Formula  Symmetry  Case  Method  Remark  Substitutional energy [eV]
InAl$_3$B$_4$As$_8$  Cm  $\mathrm{Sb_{As}}$ (site 6 of 8), 1 in 24  DFT-PBEsol  doubtful: it relaxed to a cell whose proportions differ from the given one's by over 8%  0.1